Crystal, Space group, System, experiment, Theory, Remark, E_vac − E_CBM [eV]
RbLiZnO2(100) slab, I-4m2, slab thickness = 7.0 Å, -, LDA, -, 2.22
CuSiAsS(11-20) slab, R3m, slab thickness = 7.5 Å, -, r2SCAN, -, 4.69
LaFI2, -, sheet, -, r2SCAN+rVV10, -, 3.70
AgGaP2Se6, P-31c, "2D sheet, layer count 2", -, HSE06+D3, -, 4.32
ordered Ba0.5Sr0.5Te(110) slab, P4/mmm, slab thickness = 17.0 Å, -, PBEsol, -, 2.82
Bi2InS4Cl(010) slab, C2/m, slab thickness = 9.7 Å, -, HSE06, -, 3.85
SrAgBi(110) slab, F-43m, slab thickness = 10.0 Å, -, r2SCAN, -, 3.35
Pb5SSe2Te2, C2/m, "(010) surface, 6.6 Å film", -, HSEsol, -, 4.34
CmCl3, P63/m, "(0001) surface, 6.2 Å film", -, r2SCAN, -, 4.03
brookite TiO2(010) slab, Pbca, slab thickness = 13.8 Å, "TiO2 (rutile, P42/mnm): electron affinity 4 eV (single crystal, vacuum-reduced n-type, derived using Au work function 4.9 eV, Au Schottky barrier height)", PBEsol, -, 5.48
BiAsS3, Pnma, "(001) surface, 6.5 Å film", -, r2SCAN+rVV10, -, 4.58
double perovskite Ca2AlNbO6(010) slab, -, slab thickness = 10.8 Å, -, HISS, -, 2.33
YbNiC2, Amm2, "(010) surface, 4.5 Å film", -, mBEEF, 4f levels left out, 3.70
CsAgBr2, -, "(100) film, about 10 Å thick, with Li for the outermost Ag", -, r2SCAN, -, 2.08
SrCaMgAsSb(100) slab, Cmc21, slab thickness = 9.0 Å, -, HLE16, -, 2.94
CdSnZn2Te4(100) slab, I-4, slab thickness = 9.8 Å, -, r2SCAN, -, 4.29
VCdI4, C2/m, "2D sheet, 1 monolayer", -, HSE06+D3, -, 3.84
GeO2(001) slab, C2/m, slab thickness = 10.6 Å, -, r2SCAN+rVV10, -, 5.36
RbMnO4(001) slab, Pnma, slab thickness = 7.6 Å, -, r2SCAN+SOC, -, 5.19
YBiO4, C2/c, "(010) surface, 11.0 Å film", -, r2SCAN+D3(BJ), -, 5.92
Ca2MgS3(10-10) slab, P-3m1, slab thickness = 10.1 Å, -, PBEsol+D3(BJ), -, 3.40
orange HgI2, I41/amd, "2D sheet, layer count 2", -, r2SCAN+D3(BJ), -, 4.56
Cs2Al2P2S(010) slab, C2/m, slab thickness = 7.9 Å, -, LDA, -, 2.47
NbS2Br2, C2/m, "sheet, 3 layers", -, rVV10, -, 4.31